Simulation summary

Compound	Symmetry	System	Functional	Result
Ga₆P₂As₃Sb	P4̄m2	+3% biaxial strain in the (001) plane	SevenNet-0 (machine-learned potential)	E_strain 10.87 meV atom⁻¹; direction-averaged in-plane stress σip (positive for tension) 2.418 GPa
copper zinc silicon sulfide	Pmn2₁	+2.25% uniaxial strain along [001]	PBEsol	E_strain 4.090 meV atom⁻¹; uniaxial normal stress (compression negative) 3.312 GPa
FrRb₂TaO₄	I4̄2m	-2% biaxial strain in the (001) plane	PBEsol	E_strain 1.914 meV atom⁻¹; direction-averaged in-plane stress σip (positive for tension) -0.563 GPa
Sc₃N₂	P3̄m1	+0.5% biaxial strain in the (0001) plane	PET-OMat-S (machine-learned potential)	E_strain 0.719 meV atom⁻¹; direction-averaged in-plane stress σip (positive for tension) 1.611 GPa